First-principles data

RhCo4 (110) (space group I4/mmm), d_slab = 7.2 Å
functional: HSE06
calculated E_g: 0.00 eV

BaRh2Zn2 (space group I4/mmm), neutral Rh vacancy, 25-atom cell, from the pure elements
functional: PBEsol
defect formation energy: 0.36 eV

KNaO (space group Cmmm)
functional: LDA
remark: doubtful: it includes the strain energy of another functional's geometry
alloy formation enthalpy from the P42/mnm parent compounds K2O and Na2O: 11.51 meV/atom

Li2HOCl (space group P4mm), neutral hydrogen monovacancy, vs. pure elements, 40 atoms/cell
functional: LDA
remark: doubtful: it includes the strain energy of another functional's geometry
defect formation energy: 3.40 eV

Ti3Ir2RhIn3 (space group P-62m)
functional: HSE06
formation enthalpy: -0.67 eV atom⁻¹

ScPd2Cu (100) (space group I4/mmm), d_slab = 8.0 Å
functional: MACE-MPA-0 (machine-learned potential)
E_surf: 1.44 J m-2

Ca4Sn2N (space group I41/amd)
functional: LDA
remark: doubtful: it includes the strain energy of another functional's geometry
formation enthalpy: -1.02 eV atom⁻¹

SrRhAuGa2 (space group P4/nmm), neutral antisite gallium on the strontium sublattice, vs. pure elements, 30 atoms/cell
functional: MACE-MPA-0 (machine-learned potential)
defect formation energy: 2.18 eV

Sc2TiRu3Si3 (space group Amm2)
functional: rev-vdW-DF2
density of states within about 0.2 eV of the Fermi energy: 0.375 states/eV per atom

Mg2Ge (space group P4/nmm), magnesium-site lead (12-fold site), site fraction 1/16
functional: r2SCAN
a-axis lattice constant: 4.248 Å
c-axis lattice parameter: 6.954 Å
average bond length at the dopant site (12 nearest neighbors): 3.108 Å
volumetric strain based on volume per atom: 2.845 %

Na4LiI5 (space group Immm)
functional: r2SCAN
formation enthalpy: -1.57 eV atom⁻¹

Ta2Nb (100) (space group I4/mmm), d_slab = 9.8 Å
functional: vdW-DF-cx
remark: doubtful: it includes the strain energy of another functional's geometry
E_surf: 2.94 J m-2